Calculated properties

[r2SCAN on r2SCAN+rVV10 geometries] bare m-HfO2(001) surface, surface Hf atom (bonded to 4 O and 2 H; 0.8 Å below the adsorbate-free surface's top heavy atom) beside reacted Si2H6 (split into H5Si2 (on Hf and O) and H (on Hf)), surface coverage 0.95 nm⁻² (remark: the surface is metastable, as it has a lower form; other products may be lower): Hf Bader charge (ground state) = 2.46 e, q_Bader(Hf) with the core hole (hole charge included) = 2.54 e